With hybrid DFT (HSE06), we obtain for Ta substituting for Zr in Zr4Ru7Si6 (Im-3m) (1 in 8) a density of states within about 0.4 eV of the Fermi level of 0.392 states/eV per atom. Calculations on the neutral B_i defect in ScV2B6 (P6/mmm) (27-atom host supercell) with DFT (r2SCAN) yield a density of states within about 0.4 eV of the Fermi level of 0.324 states/eV per atom. With DFT (r2SCAN), we obtain for TiCu2Al (P63/mmc) a density of states within about 0.4 eV of the Fermi level of 0.430 states/eV per atom. With hybrid DFT (HSE06), we obtain for a neutral Si-on-Mg antisite in MgNiSi (P4/nmm) (48-atom cell) a density of states within about 0.4 eV of the Fermi level of 0.356 states/eV per atom. Calculations on the Ga_Sb defect in YZrSb (I4/mmm) (1-in-10 replacement) with DFT-PBEsol yield a density of states within about 0.4 eV of the Fermi level of 0.937 states/eV per atom. Calculations on the W_In defect (site 1 of 2) in In3Te4 (R-3m) (1-in-12 replacement) with TM yield a density of states within about 0.4 eV of the Fermi level of 0.415 states/eV per atom. Calculations on Sc5SiSeS4 (C2/m) with OFR2 yield a density of states within about 0.4 eV of the Fermi level of 0.224 states/eV per atom. With BEEF-vdW, we obtain for the neutral v_Zn defect (site 1 of 3) in Sr4Zn3Ga (Pmm2) (32-atom host supercell) a density of states within about 0.4 eV of the Fermi level of 0.830 states/eV per atom. With DFT-PBEsol, we obtain for the neutral B_i defect in Ba2CuN2 (I4/mmm) (25-atom host supercell) a density of states within about 0.4 eV of the Fermi level of 0.377 states/eV per atom. With DFT (LDA), we obtain for CaAlF6 (Fm-3m) a density of states within about 0.4 eV of the Fermi level of 1.040 states/eV per atom. With hybrid DFT (HSE06), we obtain for Ru4Ir5 (I4/mmm) a density of states within about 0.4 eV of the Fermi level of 0.746 states/eV per atom. With DFT-PBEsol, we obtain for Si substituting for Ga in AuGa (Pnma) (12.5% Si) a density of states within about 0.4 eV of the Fermi level of 0.255 states/eV per atom. With MS1, we obtain for the Pb_Mg defect in Heusler MgNi2In (1-in-8 replacement) a density of states within about 0.4 eV of the Fermi level of 0.599 states/eV per atom. With DFT (LDA), we obtain for Sb substituting for Te (site 6 of 7) in Nb2W2SeTe7 (P3m1) (1 in 21) a density of states within about 0.4 eV of the Fermi level of 0.544 states/eV per atom. Calculations on Mg2ScAu4Al (R-3m) with DFT (r2SCAN) yield a density of states within about 0.4 eV of the Fermi level of 0.355 states/eV per atom. With DFT-PBEsol, we obtain for Sn3Ge4Si5 (Pm) a density of states within about 0.4 eV of the Fermi level of 0.073 states/eV per atom. Calculations on BaRh2Si2 (P21/c) with DFT (r2SCAN) yield a density of states within about 0.4 eV of the Fermi level of 0.309 states/eV per atom. With hybrid DFT (HSE06), we obtain for the neutral Ti_Zr defect (site 3 of 3) in Zr5TiN6 (C2/m) (36-atom host supercell) a density of states within about 0.4 eV of the Fermi level of 0.334 states/eV per atom. Calculations on NbPtPd4 (Cmmm) with SCAN+rVV10 yield a density of states within about 0.4 eV of the Fermi level of 0.672 states/eV per atom. Calculations on the neutral v_Yb defect in YbAgO2 (R-3m) (28-atom host supercell) with hybrid DFT (HSE06) yield a density of states within about 0.4 eV of the Fermi level of 0.617 states/eV per atom. Calculations on HfNiAuAl (P-3m1) with optB88-vdW yield a density of states within about 0.4 eV of the Fermi level of 0.454 states/eV per atom. Calculations on Ag2PO4 (Fddd) with DFT-PBEsol yield a density of states within about 0.4 eV of the Fermi level of 0.342 states/eV per atom. With DFT (r2SCAN), we obtain for the neutral In_Bi defect in Au3InSnBi (R3) (24-atom host supercell) a density of states within about 0.4 eV of the Fermi level of 0.405 states/eV per atom. With BEEF-vdW, we obtain for HfFeIr2CoNiGa2 (I212121) a density of states within about 0.4 eV of the Fermi level of 0.540 states/eV per atom, a spin polarisation near the Fermi level of -39.09 % and a largest spin moment on one atom of 2.618 μB.